Q: What does r2SCAN+rVV10 give for tetragonal TiFePd6 (1 1 1) (P4/mmm)?
A: The surface energy is 2.3 J/m2.

Q: What does r2SCAN give for the (103) surface of Ba5Ag2Bi (I4/mcm)?
A: The surface energy is 0.4 J/m2.